Relaxed structures from a DFT study of amorphous Ru54Al36C10; melt-quenched

They can include metastable forms, forms that only their symmetry keeps from distorting, and reference structures, such as a clean host or a free molecule. Many lattices were held, and may come from another functional. Learned potentials proposed many of the starting structures, and made any amorphous part.

A cell of the glass (50 Al, 14 C and 76 Ru atoms), relaxed in PBEsol with its volume free:
140
Lattice="12.3016 0 0 0 12.3016 0 0 0 12.3016" pbc="T T T"
Ru 10.834 7.526 0.018
Al 5.061 2.194 0.095
Ru 5.131 4.723 0.091
Al 4.979 7.354 0.081
C 3.021 10.242 0.079
Al 0.309 12.02 0.2
Ru 2.537 8.042 0.334
C 0.89 3.65 0.482
Ru 7.72 0.945 0.553
Ru 11.981 2.115 0.755
Ru 11.329 4.677 0.946
Al 7.259 5.893 0.92
Al 2.892 5.697 0.997
Al 8.82 8.6 1.004
Ru 11.004 10.28 1.009
Ru 4.626 10.113 1.441
Al 2.136 1.26 1.451
Ru 1.754 10.535 1.48
Ru 7.398 10.583 1.536
Al 5.603 0.162 1.747
Al 9.094 3.609 1.677
Al 0.393 7.98 1.739
Al 9.955 0.834 1.927
Ru 6.486 3.536 1.926
Al 9.741 6.184 2.081
Ru 6.448 8.002 2.053
Al 3.912 3.27 2.252
Ru 1.378 4.03 2.297
C 7.159 1.801 2.462
Ru 4.983 5.653 2.561
Ru 12.282 0.254 2.652
Al 4.023 8.002 2.685
C 6.168 9.737 2.857
Ru 10.573 8.27 3.047
Ru 11.281 2.848 3.098
Ru 1.979 6.623 3.096
Al 3.386 11.758 3.071
Al 9.602 10.692 3.231
Ru 7.923 0.267 3.3
Ru 7.571 5.564 3.392
Al 12.197 10.173 3.393
Ru 11.886 5.775 3.509
Ru 5.444 1.698 3.72
Al 8.247 8.077 3.671
Ru 2.227 9.368 3.701
Ru 2.479 1.833 3.857
Ru 8.203 2.966 3.963
Ru 5.922 11.171 4.073
Al 3.168 4.767 4.232
Ru 5.776 4.064 4.45
Al 9.892 1.17 4.57
Al 5.904 7.099 4.557
Al 0.767 3.675 4.719
C 1.558 7.857 4.749
Al 0.212 1.161 4.881
Al 10.441 4.12 4.919
Ru 1.71 11.565 5.045
C 8.466 4.695 5.059
Ru 9.553 6.49 5.18
Ru 3.506 7.42 5.154
Ru 4.093 0.289 5.387
Ru 11.901 7.972 5.355
Al 4.141 9.807 5.414
Ru 11.189 11.364 5.419
C 11.52 6.032 5.528
Ru 8.331 11.332 5.561
Ru 1.357 5.972 5.719
Al 9.715 9.138 5.679
Al 6.751 1.061 5.757
Al 6.99 9.337 5.845
Al 4.116 2.742 5.92
Ru 4.497 5.321 6.243
Ru 7.102 5.518 6.186
Ru 1.785 9.123 6.447
Ru 11.64 2.543 6.637
C 0.6 10.881 6.617
Ru 2.02 1.463 6.732
Ru 8.99 3.67 6.849
Ru 5.67 11.146 6.935
C 9.816 11.095 6.931
Ru 9.63 0.864 7.04
Al 1.833 3.977 7.012
Ru 5.425 7.867 7.043
Ru 2.977 11.352 7.233
C 7.968 2.002 7.251
Ru 6.378 3.225 7.255
Ru 11.656 5.062 7.284
Ru 11.458 9.813 7.606
Ru 12.238 0.165 7.715
Al 7.861 7.345 7.656
Ru 10.333 7.392 7.709
Al 3.138 6.78 7.801
Al 0.546 7.404 7.849
Ru 4.495 1.188 7.888
Ru 8.596 9.7 8.019
Al 7.149 0.199 8.346
Al 5.791 5.624 8.337
Ru 3.807 9.333 8.366
Ru 3.815 3.95 8.463
Ru 0.819 2.531 8.818
Al 10.628 3.34 8.904
Al 6.284 9.779 8.998
Al 1.335 10.142 8.951
Al 9.957 11.705 8.955
Al 8.457 4.995 9.08
Ru 1.412 5.3 9.114
Ru 2.076 0.331 9.172
Ru 8.32 2.342 9.231
Al 4.439 11.659 9.539
Al 5.922 3.48 9.737
Ru 11.107 5.835 9.707
Al 5.124 7.618 9.737
Ru 11.744 8.334 9.792
Ru 2.281 7.996 9.922
Ru 9.102 7.563 10.038
C 8.149 9.326 10.025
Al 3.688 2.011 10.125
C 2.743 4.077 10.104
Al 11.525 1.313 10.263
Ru 11.883 11.201 10.304
Ru 8.028 11.281 10.433
Ru 6.127 1.114 10.521
Ru 3.512 5.853 10.678
Ru 6.617 5.931 10.7
Ru 0.233 3.874 10.952
Ru 4.143 9.573 10.964
Al 10.032 9.653 11.029
C 8.102 1.736 11.098
Ru 1.464 1.471 11.248
C 10.693 4.482 11.218
Al 0.721 6.496 11.438
Ru 6.872 8.819 11.444
Ru 9.914 2.649 11.662
Ru 7.405 3.533 11.682
Ru 9.141 5.541 11.67
Al 0.618 9.364 11.727
Al 5.994 11.22 11.811
Al 9.869 12.163 11.838
Ru 2.786 3.528 12.042
Ru 3.561 12.165 12.022

A cell of the glass (50 Al, 14 C and 76 Ru atoms), relaxed in PBEsol with its volume free:
140
Lattice="12.2911 0 0 0 12.2911 0 0 0 12.2911" pbc="T T T"
Al 4.865 7.355 0.024
Al 5.123 2.226 0.059
Ru 5.103 4.775 0.062
Ru 10.767 7.526 0.051
C 3.003 10.353 0.179
Al 0.211 12.042 0.198
C 0.97 3.579 0.445
Ru 7.69 0.983 0.556
Ru 11.953 2.144 0.718
Al 2.813 5.813 0.817
Al 7.269 5.932 0.844
Ru 2.576 8.331 0.77
Ru 11.363 4.716 0.902
Al 8.795 8.655 0.989
Ru 10.956 10.299 0.994
Al 2.076 1.269 1.526
Ru 4.627 10.189 1.516
Al 9.08 3.682 1.626
Ru 7.387 10.607 1.573
Ru 1.79 10.868 1.594
Al 5.619 0.23 1.767
Al 0.302 7.808 1.782
Al 9.856 0.947 1.905
Ru 6.491 3.561 1.891
Ru 6.437 8.014 1.989
Al 9.746 6.216 2.079
Al 3.922 3.253 2.2
Ru 1.39 4.09 2.241
C 7.171 1.846 2.491
Ru 4.965 5.659 2.485
Ru 12.131 0.331 2.677
Al 4.13 8.023 2.786
C 6.17 9.699 2.885
Ru 11.236 2.923 3.036
Ru 10.519 8.338 3.048
Ru 2.04 6.586 3.081
Al 3.48 11.83 3.135
Ru 7.889 0.289 3.328
Al 9.641 10.784 3.251
Ru 7.556 5.607 3.36
Al 12.209 10.196 3.351
Ru 11.891 5.793 3.483
Ru 2.199 9.277 3.546
Al 8.191 8.153 3.646
Ru 5.465 1.736 3.749
Ru 2.487 1.922 3.892
Ru 8.218 3.007 3.933
Ru 5.948 11.129 4.105
Al 3.168 4.713 4.224
Ru 5.76 4.123 4.423
Al 9.907 1.189 4.565
Al 0.71 3.726 4.622
Al 5.891 7.049 4.579
C 1.549 7.851 4.713
Al 0.251 1.181 4.916
Al 10.41 4.138 4.908
C 8.43 4.737 5.043
Ru 1.725 11.547 4.99
Ru 9.517 6.531 5.15
Ru 3.504 7.408 5.151
Ru 11.873 8.009 5.31
Ru 4.116 0.251 5.426
Al 4.093 9.798 5.385
Ru 11.205 11.365 5.43
C 11.471 6.073 5.468
Ru 8.341 11.318 5.602
Ru 1.329 6.012 5.737
Al 9.715 9.163 5.684
Al 6.738 1.024 5.773
Al 4.144 2.709 5.871
Al 7.02 9.285 5.901
Ru 7.073 5.52 6.215
Ru 4.409 5.287 6.266
Ru 1.768 9.087 6.422
C 0.647 10.876 6.607
Ru 11.669 2.57 6.656
Ru 2.078 1.416 6.777
Ru 8.969 3.658 6.812
Al 1.759 3.93 6.875
Ru 5.658 11.063 6.948
Ru 5.4 7.859 7.031
C 9.851 11.092 6.958
Ru 9.652 0.871 7.054
C 7.964 1.986 7.235
Ru 6.356 3.208 7.245
Ru 11.574 5.105 7.211
Ru 2.909 11.295 7.221
Ru 11.495 9.833 7.633
Ru 12.27 0.169 7.721
Ru 10.237 7.427 7.7
Al 3.063 6.915 7.801
Al 7.732 7.318 7.832
Al 0.455 7.439 7.803
Ru 4.524 1.104 7.873
Ru 8.626 9.679 8.055
Al 7.205 0.13 8.332
Ru 3.683 3.651 8.325
Al 5.641 5.555 8.33
Ru 3.788 9.31 8.447
Ru 0.976 2.505 8.846
Al 10.662 3.314 8.887
Ru 1.371 5.313 8.909
Al 8.425 4.942 9.029
Al 6.291 9.749 9.002
Al 9.971 11.708 8.991
Al 1.444 9.803 9.093
Ru 2.067 0.185 9.238
Ru 8.307 2.356 9.196
Ru 11.08 5.793 9.629
Al 4.446 11.593 9.553
Al 5.853 3.452 9.729
Al 5.139 7.623 9.716
Ru 11.762 8.299 9.839
C 2.38 3.863 9.924
Al 3.696 1.874 10.136
Ru 9.105 7.519 10.071
C 8.135 9.271 10.052
Al 11.573 1.295 10.226
Ru 3.791 5.446 10.281
Ru 11.974 11.15 10.252
Ru 2.598 7.619 10.358
Ru 6.159 1.086 10.485
Ru 8.023 11.209 10.452
Ru 6.661 5.954 10.612
Ru 0.347 3.936 10.911
Al 10.047 9.65 10.994
C 8.095 1.746 11.064
Ru 4.113 9.57 11.079
C 10.751 4.442 11.157
Ru 1.488 1.459 11.298
Al 0.584 6.501 11.39
Ru 6.834 8.791 11.454
Ru 9.904 2.633 11.621
Ru 7.408 3.548 11.631
Ru 9.172 5.459 11.624
Al 5.999 11.215 11.839
Al 9.833 12.172 11.817
Al 0.607 9.326 11.859
Ru 2.85 3.568 11.951
Ru 3.617 12.243 12.021

A cell of the glass (50 Al, 14 C and 76 Ru atoms), relaxed in PBEsol with its volume free:
140
Lattice="12.2983 0 0 0 12.2983 0 0 0 12.2983" pbc="T T T"
Ru 3.828 1.197 0.025
Al 9.844 3.291 0.125
Ru 0.612 3.397 0.2
Ru 11.51 9.601 0.19
Ru 3.322 5.931 0.507
Ru 6.76 9.564 0.475
Ru 7.516 4.023 0.711
Al 0.95 5.891 0.748
Al 7.464 7.239 0.824
Al 5.514 11.758 0.856
Al 10.773 7.32 1.03
Ru 1.493 8.33 1.134
C 0.948 10.224 1.055
Al 9.962 11.472 1.144
Al 8.236 1.419 1.207
Al 5.582 2.569 1.262
Ru 2.803 11.107 1.307
Al 1.584 1.281 1.504
Al 4.188 8.946 1.503
Ru 11.227 1.814 1.638
Ru 11.171 4.786 1.831
Ru 5.358 6.676 2.088
Ru 12.29 11.498 2.227
Al 8.927 5.724 2.3
Ru 9.009 8.729 2.324
Ru 7.749 11.391 2.332
Al 3.687 4.392 2.506
Ru 4.017 1.095 2.568
Al 0.912 3.635 2.667
Ru 9.084 3.241 2.804
Ru 2.794 6.751 2.86
Ru 11.615 8.972 2.857
Ru 0.295 6.696 2.965
Al 6.59 9.257 3.025
Al 6.609 4.435 3.08
C 11.027 3.141 3.219
Al 2.008 9.127 3.329
Ru 4.725 10.988 3.302
Al 6.319 0.721 3.546
Al 9.345 0.903 3.515
Al 2.209 11.947 3.567
Ru 10.023 10.811 3.679
Ru 7.259 6.902 3.814
Al 12.163 1.322 3.937
Ru 2.409 2.286 4.115
Ru 4.906 2.915 4.103
Ru 4.48 8.322 4.098
Ru 10.075 7.097 4.265
Al 11.6 4.881 4.425
Ru 1.97 4.989 4.454
Ru 4.5 5.782 4.538
Al 0.172 10.747 4.781
Ru 7.578 2.555 4.879
Al 8.768 4.81 4.892
Ru 8.214 9.024 5.041
Ru 7.949 11.724 5.097
Ru 10.361 2.725 5.172
Ru 0.255 8.163 5.199
Ru 2.82 10.187 5.341
Al 4.012 0.367 5.402
Ru 2.629 7.36 5.549
Ru 5.652 10.119 5.628
Ru 10.572 0.122 5.655
Ru 1.295 0.469 5.784
C 6.873 0.92 5.772
Ru 0.698 3.143 5.883
Al 6.206 4.64 5.866
Ru 6.074 7.467 5.915
Al 10.489 9.437 5.903
C 11.193 6.992 5.958
Ru 3.426 3.668 6.287
Ru 5.526 2.155 6.506
Al 8.658 7.034 6.481
C 7.549 10.311 6.47
Al 0.864 5.726 6.627
Ru 10.571 5.258 6.652
C 4.262 10.926 6.744
Al 8.747 1.36 6.875
Al 4.048 8.66 7.076
Al 1.112 9.374 7.216
C 1.958 2.845 7.324
Ru 4.042 6.032 7.255
Ru 8.078 3.861 7.434
Ru 6.674 12.011 7.424
Ru 11.85 11.432 7.459
Al 11.142 3.001 7.618
Ru 9.188 10.959 7.622
Ru 2.506 11.545 7.638
Ru 11.393 7.775 7.796
Ru 7.163 8.89 7.8
Al 3.795 1.34 8.109
Al 6.518 6.333 8.133
Ru 1.007 1.431 8.234
C 10.971 9.769 8.162
Al 5.092 3.982 8.29
Ru 1.862 7.16 8.49
Ru 4.889 10.688 8.649
C 2.692 5.404 8.663
Ru 6.44 1.982 8.849
C 8.396 2.315 8.807
Ru 8.957 6.095 8.774
Al 11.486 5.555 9.017
Al 9.296 8.686 8.951
Al 10.888 0.728 9.121
Ru 2.621 3.474 9.085
Ru 2.73 9.456 9.219
Ru 5.048 8.15 9.338
Ru 8.398 0.333 9.366
Al 0.821 11.393 9.553
Ru 9.443 3.69 9.729
Ru 6.873 4.643 9.942
Ru 10.672 10.579 10.005
Ru 11.776 2.964 10.12
Ru 4.07 5.605 10.097
Al 0.282 8.578 10.138
Al 7.006 10.084 10.11
Ru 3.307 12.015 10.125
C 5.897 6.47 10.264
Ru 5.807 0.049 10.456
Al 4.725 2.532 10.467
Ru 1.253 5.398 10.514
Ru 7.548 7.648 10.522
C 1.371 3.409 10.621
Ru 10.501 7.42 10.725
Ru 1.44 1.373 10.936
Al 7.604 2.316 11.08
Al 2.748 7.711 11.121
Ru 4.491 10.004 11.248
Ru 9.988 1.022 11.439
Al 8.714 5.617 11.366
Ru 1.792 10.142 11.456
Al 11.267 5.211 11.564
Ru 7.823 11.82 11.834
C 11.845 1.775 11.85
Ru 5.202 7.55 11.85
Al 9.076 9.263 11.889
C 2.346 12.124 11.909
Al 12.12 11.977 11.998
Al 3.034 3.614 12.093
Al 5.547 5.051 12.168

A cell of the glass (50 Al, 14 C and 76 Ru atoms), relaxed in PBEsol with its volume free:
140
Lattice="12.2713 0 0 0 12.2713 0 0 0 12.2713" pbc="T T T"
C 0.438 6.47 0.085
Ru 3.322 11.917 0.125
Ru 2.676 4.205 0.42
Al 7.296 2.045 0.516
Ru 4.31 6.234 0.529
C 0.131 2.713 0.597
Al 8.889 12.153 0.561
Al 6.222 7.745 0.672
Ru 7.895 9.747 0.676
Ru 1.838 1.705 0.928
Ru 11.056 10.52 0.896
Ru 2.271 9.697 0.993
Ru 5.121 9.989 1.008
Ru 5.26 3.731 1.085
Ru 11.422 0.995 1.182
Ru 8.435 6.891 1.24
Al 4.818 1.199 1.444
Ru 11.244 6.812 1.374
Ru 1.828 6.763 1.483
Ru 8.152 4.157 1.612
Ru 10.805 3.477 1.775
C 3.561 10.978 1.935
Al 0.965 4.216 2.08
Ru 6.722 11.835 2.145
Ru 9.029 1.726 2.239
Al 0.797 11.64 2.232
Al 9.605 8.824 2.35
Ru 6.211 5.745 2.391
Al 0.139 8.759 2.406
C 2.261 8.426 2.543
C 10.865 11.773 2.506
Al 4.451 7.949 2.663
Al 3.305 2.958 2.754
Ru 3.666 5.335 2.848
Ru 9.028 11.201 2.93
Ru 3 0.398 3.017
Ru 6.531 2.499 2.976
Ru 9.84 5.415 2.951
Ru 6.896 9.102 2.98
Ru 0.796 1.953 3.282
Al 0.153 6.148 3.539
Ru 4.816 10.661 3.593
Ru 2.185 10.113 3.67
Ru 10.934 0.898 3.936
Al 7.98 6.864 4.031
Ru 11.434 10.412 3.974
Ru 2.325 7.276 4.146
Al 8.454 3.582 4.189
Ru 5.36 0.889 4.303
Al 11.241 3.659 4.278
Ru 10.547 7.594 4.27
Al 5.28 3.964 4.503
Ru 1.418 4.202 4.537
Al 8.302 0.898 4.589
Ru 5.39 6.533 4.703
Ru 7.057 11.048 4.773
Al 9.212 9.633 4.906
Ru 2.75 1.89 5.013
Al 1 12.005 4.96
Al 3.868 8.925 5.271
Al 0.648 8.86 5.354
Ru 9.763 5.36 5.538
Al 6.553 8.624 5.455
Al 3.63 11.695 5.618
Ru 0.316 2.115 5.833
Al 2.917 5.54 5.8
C 11.751 10.521 5.966
Ru 9.994 2.269 6.118
Ru 0.143 6.47 6.087
C 10.561 7.171 6.163
Ru 7.18 2.631 6.268
Al 7.35 5.317 6.335
Al 6.207 0.098 6.627
Al 4.609 2.198 6.557
Ru 8.776 7.733 6.751
Ru 11.419 12.23 6.778
Al 11.7 4.179 6.919
Ru 4.93 4.671 6.851
C 4.162 6.605 7.01
Ru 2.479 7.829 7.038
Al 7.863 10.208 7.022
Ru 5.257 10.028 7.149
Ru 1.957 0.614 7.158
Ru 8.634 0.227 7.308
Ru 2.147 3.581 7.281
Ru 5.984 7.131 7.449
C 8.673 2.257 7.62
C 0.544 7.695 7.611
Ru 0.337 9.78 7.72
Ru 9.118 4.134 7.948
Al 2.719 10.439 7.873
Al 10.556 6.349 8.066
Ru 4.321 0.34 8.28
Al 0.359 2.116 8.399
Al 10.179 10.716 8.368
Al 6.609 1.757 8.611
Ru 0.71 5.769 8.588
Ru 3.439 5.786 8.697
Ru 7.298 8.713 8.831
Ru 10.198 1.788 8.901
Ru 4.05 3.098 8.879
Ru 8.087 6.254 8.89
Al 6.235 4.616 8.976
C 5.54 9.682 9.072
Ru 3.985 8.457 9.173
Ru 6.662 11.402 9.182
C 8.622 11.851 9.239
Ru 0.091 12.032 9.206
Ru 9.85 8.369 9.429
Al 1.387 8.093 9.471
Al 11.085 4.017 9.718
Al 2.298 0.699 9.875
C 4.66 1.499 9.862
Al 1.832 3.786 10.069
Al 4.269 11.002 10.22
Ru 8.39 3.664 10.327
Ru 1.919 10.313 10.323
C 3.79 6.824 10.382
Ru 5.796 6.923 10.354
Ru 11.523 9.963 10.435
Al 11.56 6.706 10.484
Ru 8.148 0.972 10.601
Ru 8.885 10.547 10.743
Ru 6.035 2.727 10.785
Al 10.622 0.161 10.916
Al 4.369 4.673 10.874
Ru 0.147 1.97 10.962
Al 8.139 7.491 11.047
Al 6.339 9.488 11.014
Ru 2.06 6.16 11.147
Ru 3.615 2.16 11.461
Al 3.6 8.512 11.654
Al 6.147 12.041 11.803
Ru 9.929 2.551 11.878
Ru 12.119 4.563 11.926
Al 6.888 5.18 11.874
Ru 0.51 8.427 11.928
Al 0.754 11.804 11.885
Al 9.674 5.17 12.105
Al 10.167 8.47 12.073
